First-principles data

At the HSE06 on r2SCAN+rVV10 geometries level, ZrO$_2$ (polar orthorhombic, No. 29) doped with La on 3.12% of cation sites and Cl on 1.56% of anion sites (stress-free, one quasi-random Zr31LaO63Cl cell) (remark: not checked against measurements) shows a calculated band gap (counting any defect levels) of 5.3 eV.
At the HSE06 (relaxed in HSE06) level, oxygen vacancy in amorphous mixed In–Ti oxide, metal ratio In:Ti = 5:1 (mean over sites, Fermi level at the conduction band minimum, against ½O2) (remark: a learned potential made the glass; not checked against measurements; single trapped electrons weren't searched, and may be lower in hybrids; some of its traps are shallow in r2SCAN, and may ionise in a larger cell) shows a formation energy (charge 0) of 3.39 eV.
At the r2SCAN-D4//ωB97X-D3(BJ) level, gaseous HfCl2(NH3) (name: amminedichlorohafnium) (remark: not checked against measurements; another form is lower in this method) shows an anion vertical detachment energy (the anion is in loosely held pieces) of 1.52 eV.
At the transition-state theory on RPBE//r2SCAN+rVV10 level, the etch step (*Ge)2GeF2 + HF(g) + NH3(g) → (*Ge)GeF3 + *GeH + NH3(g) (HF breaking the Ge-Ge back bond, with NH3 as the proton's relay; once the site has reacted with 1 HF) on Ge(100)-(2×1), with one H on each dimer atom (1.28 nm² cell) (remark: r2SCAN+rVV10 missed its lab check on barriers) shows a log10 of the rate constant of crossing the barrier in s⁻¹ (from the adsorbed state, 25 °C) of -9.9 and a log10 of the rate constant of crossing the barrier in s⁻¹ (from the adsorbed state, 250 °C) of -0.4.